{"compound": "P-4m2 AlInP2(100) [zincblende (110)] on I-42d ZnSiAs2(110)", "method": "r²SCAN+rVV10", "remark": "not checked against measurements", "valence band offset (film relative to the substrate) [eV]": -0.49, "conduction band offset (film relative to the substrate) [eV]": -0.01}